Calculated properties

When GaAl4N2As3 [R3m] is calculated with SCAN+rVV10, the density of states within about 0.2 eV of the Fermi level is 0.043 states/eV per atom.
When Ti3N2 [R-3m] (on the lattice of Hf3N2) is calculated with OFR2, the density of states within about 0.2 eV of the Fermi level is 0.574 states/eV per atom.
We ran r2SCAN+rVV10 on Zr2RhGe [P2_1/m, No. 11] and found that its density of states within about 0.2 eV of the Fermi level is 0.782 states/eV per atom.
We ran optB88-vdW on Li6InSn [P-6m2, No. 187] and found that its density of states within about 0.2 eV of the Fermi level is 0.410 states/eV per atom.
We ran r2SCAN-L on Fe5Al2 [R-3m] and found that its density of states within about 0.2 eV of the Fermi level is 0.607 states/eV per atom, its spin polarisation near the Fermi level is -29.01 % and its largest spin moment on one atom is 2.395 μB.
When LaPtZn [P-6m2, No. 187] is calculated with TM, the density of states within about 0.2 eV of the Fermi level is 0.637 states/eV per atom and the mean Fermi velocity is 4.670 10⁵ m/s.
We ran PBEsol+D3(BJ) on BaMgZnGa2 [I-4m2, No. 119] (uniaxial ε_[110] = +2%, ε_⊥ = 0) and found that its density of states within about 0.2 eV of the Fermi level is 0.452 states/eV per atom, its energy relative to the unstrained cell is 2.428 meV/atom and its uniaxial stress, positive in tension is 1.754 GPa.
When HfZr2CN2 [I4mm, No. 107] is calculated with DFT (PBEsol), the density of states within about 0.2 eV of the Fermi level is 0.259 states/eV per atom, the shear modulus (Hill average) is 180.6 GPa, the Young's modulus (Hill average) is 440.7 GPa, the elastic constant C11 is 495.7 GPa, the elastic constant C12 is 190.0 GPa and the elastic constant C13 is 109.7 GPa.
When IrRhAl2 [Fm-3m, No. 225] is calculated with DFT (LDA), the density of states within about 0.2 eV of the Fermi level is 0.324 states/eV per atom and the mean Fermi velocity is 4.517 10⁵ m/s.
We ran hybrid DFT (HSE06) on Zn3In [R-3m, No. 166] and found that its density of states within about 0.2 eV of the Fermi level is 0.262 states/eV per atom and its mean Fermi velocity is 12.58 10⁵ m/s.
When Pt2Mo-type VNi2 [Immm, No. 71] (uniaxial strain ε = +2% along [001]) is calculated with DFT (r2SCAN), the density of states within about 0.2 eV of the Fermi level is 0.818 states/eV per atom, the mean Fermi velocity is 3.548 10⁵ m/s, the energy relative to the unstrained cell is 3.557 meV/atom and the uniaxial stress, positive in tension is 5.031 GPa.
When SrCa2AuN [P4/mmm, No. 123] is calculated with DFT (r2SCAN), the density of states within about 0.2 eV of the Fermi level is 0.508 states/eV per atom, the Drude plasma energy (mean over directions) is 3.330 eV, the Drude plasma energy (in the basal plane) is 3.293 eV, the Drude plasma energy (along c) is 3.403 eV, the resistivity times mean free path, ρλ (mean over directions) is 22.88 10⁻¹⁶ Ω m² and the resistivity times mean free path, ρλ (in the basal plane) is 23.53 10⁻¹⁶ Ω m².
When TaNiSi [F-43m, No. 216] (-1% (001) biaxial strain) is calculated with hybrid DFT (HSE06), the density of states within about 0.2 eV of the Fermi level is 0.491 states/eV per atom, the mean Fermi velocity is 5.258 10⁵ m/s, the energy relative to the unstrained cell is 2.450 meV/atom and the mean in-plane stress, positive in tension is -2.931 GPa.
When KFePb2O6 [R3] is calculated with DFT (LDA) (remark: not the ground state; doubtful: it relaxed to a cell whose proportions differ from the given one's by over 8%), the density of states within about 0.2 eV of the Fermi level is 0.460 states/eV per atom, the spin polarisation near the Fermi level is -53.21 % and the largest spin moment on one atom is 1.494 μB.
When AgSi [Immm] is calculated with DFT (LDA), the density of states within about 0.2 eV of the Fermi level is 0.300 states/eV per atom and the mean Fermi velocity is 6.796 10⁵ m/s.
We ran hybrid DFT (HSE06) on SrPd2In [P6_3/mmc, No. 194] (uniaxial strain ε = -1% along [11-20]) and found that its density of states within about 0.2 eV of the Fermi level is 0.376 states/eV per atom, its energy relative to the unstrained cell is 0.965 meV/atom and its uniaxial stress, positive in tension is -1.190 GPa.
When Ta2Mo2CN [P-3m1] is calculated with DFT (r2SCAN), the density of states within about 0.2 eV of the Fermi level is 0.546 states/eV per atom, the Drude plasma energy (mean over directions) is 4.868 eV, the Drude plasma energy (in the basal plane) is 5.052 eV, the Drude plasma energy (along c) is 4.479 eV, the resistivity times mean free path, ρλ (mean over directions) is 10.23 10⁻¹⁶ Ω m² and the resistivity times mean free path, ρλ (in the basal plane) is 9.350 10⁻¹⁶ Ω m².
When MnPt8 [I4/mmm, No. 139] (under +2.25% shear between [100] and [001]) is calculated with DFT (r2SCAN), the density of states within about 0.2 eV of the Fermi level is 0.944 states/eV per atom, the spin polarisation near the Fermi level is 14.52 %, the largest spin moment on one atom is 4.121 μB, the energy relative to the unstrained cell is 2.614 meV/atom and the shear stress is 2.462 GPa.
When ZrPb2CGe2 [I-4m2] is calculated with DFT (PBEsol), the density of states within about 0.2 eV of the Fermi level is 0.340 states/eV per atom.
We ran DFT (LDA) on TaRh2 [Cmcm] (-2.4% biaxial strain in the (010) plane) and found that its density of states within about 0.2 eV of the Fermi level is 0.673 states/eV per atom, its energy relative to the unstrained cell is 22.48 meV/atom and its mean in-plane stress, positive in tension is -10.56 GPa.
When WZrGe2 [P-6m2, No. 187] is calculated with DFT (r2SCAN) (remark: doubtful), the density of states within about 0.2 eV of the Fermi level is 0.548 states/eV per atom.
We ran AM05+SOC on CoPt3 [R-3m, No. 166] and found that its density of states within about 0.2 eV of the Fermi level is 1.157 states/eV per atom, its largest spin moment on one atom is 1.947 μB and its largest orbital moment on one atom, in size is 0.099 μB. In experiments on CoPt3 (Cu3Au type, Pm-3m), the ordered moment is 1.64 μB (for Co, atomically ordered).
We ran hybrid DFT (HSE06) on W4Ru [I4/m, No. 87] and found that its density of states within about 0.2 eV of the Fermi level is 0.655 states/eV per atom.
We ran TM on ZrPt7 [Fm-3m, No. 225] and found that its density of states within about 0.2 eV of the Fermi level is 0.981 states/eV per atom.
When ScV2N3 [Immm, No. 71] is calculated with DFT (PBEsol), the density of states within about 0.2 eV of the Fermi level is 0.614 states/eV per atom, the Drude plasma energy (mean over directions) is 4.901 eV and the resistivity times mean free path, ρλ (mean over directions) is 8.074 10⁻¹⁶ Ω m².
We ran DFT (r2SCAN) on CaTiIr2Ge [I-4m2, No. 119] and found that its density of states within about 0.2 eV of the Fermi level is 0.629 states/eV per atom, its Drude plasma energy (mean over directions) is 3.584 eV, its Drude plasma energy (in the basal plane) is 3.579 eV, its Drude plasma energy (along c) is 3.594 eV, its resistivity times mean free path, ρλ (mean over directions) is 14.75 10⁻¹⁶ Ω m² and its resistivity times mean free path, ρλ (in the basal plane) is 14.37 10⁻¹⁶ Ω m².
We ran BEEF-vdW on SrAgO2 [P4/mmm, No. 123] (uniaxial strain ε = +0.8% along [001]) and found that its density of states within about 0.2 eV of the Fermi level is 0.171 states/eV per atom, its mean Fermi velocity is 7.668 10⁵ m/s, its energy relative to the unstrained cell is 0.297 meV/atom and its uniaxial stress, positive in tension is 0.965 GPa.
We ran MS2 on YAlSi2 [P-3m1, No. 164] (remark: doubtful) and found that its density of states within about 0.2 eV of the Fermi level is 0.269 states/eV per atom.
We ran DFT (LDA) on ScGe [Pnma] and found that its density of states within about 0.2 eV of the Fermi level is 0.489 states/eV per atom.
When ZrSn2Se4Te2 [P3m1, No. 156] (-0.75% (0001) biaxial strain) is calculated with r2SCAN-L, the density of states within about 0.2 eV of the Fermi level is 0.160 states/eV per atom.
When CoAlGe [P4/nmm, No. 129] (biaxially strained by +2% in the (110) plane, cell otherwise fixed) is calculated with r2SCAN+rVV10, the density of states within about 0.2 eV of the Fermi level is 0.339 states/eV per atom, the spin polarisation near the Fermi level is 16.49 %, the largest spin moment on one atom is 0.692 μB, the energy relative to the unstrained cell is 11.62 meV/atom and the mean in-plane stress, positive in tension is 6.316 GPa.
We ran r2SCAN+rVV10 on Zr2As [I4/mmm, No. 139] (at p = 8 GPa) and found that its density of states within about 0.2 eV of the Fermi level is 0.524 states/eV per atom.